formula; symmetry; case; theory; remark; result
NaCl-type tin selenide; -; neutral selenium vacancy (V_Se), 32-atom cell; DFT (PBE); -; computed energy separation between the highest filled and lowest empty states 0.168 eV
potassium arsenide (K₃As); P6₃/mmc, hexagonal; selenium dopant on an arsenic site (Se_As), 1 in 6; DFT-LDA; -; computed energy separation between the highest filled and lowest empty states 0.000 eV
Ge3Si6C; Cm; -; optB88-vdW; -; computed energy separation between the highest filled and lowest empty states 0.056 eV
In₂SeS; P6̄m2, hexagonal; bismuth dopant on a selenium site (Bi_Se), 1 in 8; PBE+D3; doubtful: the moment doesn't fit the electron count, so bands are partly filled on this k-mesh; computed energy separation between the highest filled and lowest empty states 0.000 eV
Hf2ZrSe6; P-3m1; neutral Se vacancy (site 1 of 3), 36-atom cell; PBEsol0; doubtful: the moment doesn't fit the electron count, so bands are partly filled on this k-mesh; "computed energy separation between the highest filled and lowest empty states 0.000 eV; net spin magnetisation per cell 1.5 μB; maximum atom-resolved spin moment 0.234 μB"
Hg4SSe2Te; Amm2; Cu substituting for Hg (next to 2 Se and 2 Te), 25% Cu; PBE+D3(BJ); -; computed energy separation between the highest filled and lowest empty states 0.000 eV
Cd₃SSeTe; P3m1, trigonal; phosphorus dopant on a tellurium site (P_Te) (site 1 of 2), 16.7% P; DFT (PBE); -; computed energy separation between the highest filled and lowest empty states 0.000 eV
In8P3As2Sb3; Pm; Pb substituting for In (next to 2 As, 1 P and 1 Sb), 12.5% Pb; DFT-LDA; -; computed energy separation between the highest filled and lowest empty states 0.000 eV